Calculated properties

transition-state theory on r2SCAN+rVV10 gives the reaction Ru(acac)2(CO)2 → Ru(acac)2(CO)* + CO* (Ru(acac)2(CO)2 = bis(acetylacetonato)dicarbonylruthenium) at a full inhibitor layer of butanethiol (bound by BuSH → C4H9S* + ½ H2; 5.7 per nm²), less one molecule per cell, on bare Ru(0001) (1.57 nm² cell, gas at 10 Pa) (remark: not checked against measurements; a higher saddle may lie on the way; from a constrained structure, not a true saddle; the inhibitors move aside, over an unknown barrier; with estimated vibrations) an Arrhenius activation energy of the reaction from the adsorbed state at 250 °C of 2.40 eV, a log10(A / s⁻¹) for the reaction from the adsorbed state at 250 °C of 11.4, a lg(k/s⁻¹) for the reaction starting from the adsorbed state, 250 °C of -11.8 and a log10 of the forward turnover frequency in s⁻¹ at 250 °C, neglecting the reverse reaction of -20.1.

transition-state theory on HSE06-D3(BJ)//r2SCAN+rVV10 gives the reaction O-H* + Hf(NMe2)4 → O-Hf(NMe2)3* + HNMe2 (Hf(NMe2)4 = tetrakis(dimethylamido)hafnium) at a full inhibitor layer of (dimethylamino)dimethyl(3,3,3-trifluoropropyl)silane (bound by SiMe2(C2H4CF3)(NMe2) + H* → SiC5H10F3* + C2H7N; 1.7 per nm²) on amorphous HfO2 with 6.7 OH per nm² (1.19 nm² cell, gas at 10 Pa) (remark: not checked against measurements; a surface atom is drawn up, over an unknown barrier; from a constrained structure, not a true saddle; one patch of a glass that a learned potential made; the top may be a constrained point on the way into the layer; with estimated vibrations) an Arrhenius activation energy of the reaction from the adsorbed state at 250 °C of 1.16 eV, a lg(k/s⁻¹) for the reaction starting from the adsorbed state, 250 °C of -1.9, a log10 kr (reverse reaction, kr in s⁻¹) at 250 °C of 7.2 and a log10 of the reactive sticking probability at 250 °C of -13.9.